SrBe$_{2}$PAs(100) slab (I4mm, tetragonal), 7.4 Å thick film by HSE06 (remark: doubtful: it includes the strain energy of another functional's geometry) -> surface energy γ 0.66 J m-2
ScHfRuCo (F-43m), (110) surface, 8.9 Å film by vdW-DF3-opt1 -> vacuum work function 4.36 eV
ordered Mg$_{0.125}$Cd$_{0.5}$Zn$_{0.375}$O (P3m1, trigonal), neutral $\mathrm{Cd_{i}}$, supercell size: 48 atoms, reference: pure elements by HSE06 (remark: doubtful: it includes the strain energy of another functional's geometry) -> ΔE$_{f}$ 3.05 eV
VMn$_{2}$Al$_{5}$ (I4/mmm, tetragonal) by PBEsol -> net magnetization 0.51 μB per atom
W$_{2}$SnS$_{4}$Se$_{2}$ (Cm, monoclinic), 2D form, 1 layer thick by PET-MAD-S 1.6+D3(BJ) (machine-learned potential) -> cleavage energy E$_{cl}$ 0.40 J m-2
Hf$_{4}$RhPd$_{3}$ (Pm, monoclinic), $\mathrm{Ni_{Pd}}$ (site 2 of 3), substituted fraction x = 1/12 by r2SCAN+rVV10 -> density of states N(E) averaged over approximately E$_{F}$ ± 0.4 eV 0.711 states/eV per atom
VSb$_{3}$Se$_{8}$ (R$\bar{3}$m, rhombohedral), 2D form, 1 layer thick by rVV10 (remark: doubtful) -> spin polarization near the Fermi level 34.00 %
ordered LiAl$_{0.25}$Ga$_{0.75}$Se$_{2}$ (I$\bar{4}$m2, tetragonal) by rSCAN (remark: doubtful: it includes the strain energy of another functional's geometry) -> excess enthalpy over a mechanical mixture of P$\bar{4}$m2 LiGaSe$_{2}$ and P$\bar{4}$m2 LiAlSe$_{2}$ 0.356 meV atom⁻¹